When Ti diffusion via vacancies in hexagonal Re (P6₃/mmc) (replacing rhenium, with a rhenium-site vacancy as its partner) is calculated with PBEsol on r2SCAN geometries (remark: the same calculation in r2SCAN missed its lab check on differences between solutes), the diffusion activation energy at the equilibrium vacancy concentration is 4.96 eV and the diffusion activation energy at constant vacancy concentration is 1.46 eV. We ran r²SCAN on Si migration by the vacancy mechanism in TiAl3 (I4/mmm) (on Al's site, paired with a vacancy of Al, rich limits set by the pure elements or spontaneous vacancies, ignoring other compounds) (remark: this method missed its lab check; an upper bound; diffusion in real samples may be far faster) and found that its diffusion activation energy at the equilibrium vacancy concentration under Ti-rich conditions is 2.97 eV and its diffusion activation energy at the equilibrium vacancy concentration under Al-rich conditions is 3.55 eV. When Ru migration by the vacancy mechanism in V2AlC (P63/mmc) (on Al's site, paired with a vacancy of Al) is calculated with r²SCAN (remark: this method missed its lab check; diffusion in real samples may be far faster), the diffusion activation energy at the equilibrium vacancy concentration, bulk Al reference is 4.15 eV. We ran RPBE on r2SCAN geometries on Cu diffusion via vacancies in cubic RuTi (Pm-3m) (at a Ru lattice site with a paired Ru vacancy, rich limits bounded by the pure elements or by spontaneously forming vacancies, no competing compounds included) (remark: the same calculation in r2SCAN missed its lab check; an upper bound; diffusion in real samples may be far faster) and found that its diffusion activation energy at the equilibrium vacancy concentration under Ru-rich conditions is 6.20 eV and its diffusion activation energy at the equilibrium vacancy concentration under Ti-rich conditions is 4.72 eV.